DFT results

transition-state theory on optB88-vdW//r2SCAN+rVV10 run on clean TiN(100), reaction Ru(PhEt)(Et-chd) → Ru(PhEt)* + Et-chd* (Ru(PhEt)(Et-chd) = (1-ethyl-1,4-cyclohexadiene)(ethylbenzene)ruthenium) at a full inhibitor layer of pyridine (bound by pyridine → C5H4N* + ½ H2; 4.5 per nm²), 1.78 nm² supercell, gas pressure 10 Pa (remark: not checked against measurements; a structure isn't fully relaxed; a surface atom is drawn up, over an unknown barrier; from a constrained structure, not a true saddle; its electronic state is in doubt; with estimated vibrations) finished: log10(k/s⁻¹) from the adsorbed state at 250 °C = -52.7
r2SCAN + T-matrix and Boltzmann transport run on β-gallium oxide, point defect Zr_Ga, octahedral Ga position, defect charge +1, N_defect = 1 x 10^20 cm^-3, carrier scattering of phonons omitted (remark: this method missed its lab check on dopants that give free carriers; the defect's scattering is probably a little low) finished: mean phonon-defect scattering rate at 1.5 THz (force-constant perturbation only) = 0.83 ns⁻¹, mean phonon-defect scattering rate at 2 THz (force-constant perturbation only) = 4.3 ns⁻¹, mean phonon-defect scattering rate at 3 THz (force-constant perturbation only) = 59 ns⁻¹, mean phonon-defect scattering rate at 4 THz (force-constant perturbation only) = 64 ns⁻¹, mean phonon-defect scattering rate at 6 THz (force-constant perturbation only) = 39 ns⁻¹
HISS + transition-state theory with r2SCAN prefactors run on interstitial H in amorphous InGaZnO4 of low density (4.75 g/cm³), 168-atom sample no. 6 (remark: a learned potential made the glass; the activation energy is too high, to judge by measurements) finished: log10 D (cm²/s) at 100 °C, q = +1 = -23.0, log10 D (cm²/s) at 200 °C, q = +1 = -18.5, log10 D (cm²/s) at 300 °C, q = +1 = -15.5, log10 D (cm²/s) at 400 °C, q = +1 = -13.5
optB88-vdW//PBE0-D3(BJ) run on the gas-phase reaction AlH2Cl → AlH + HCl (remark: the same calculation in ωB97M-V missed its lab check) finished: molar enthalpy of reaction at 298 K = 268.8 kJ/mol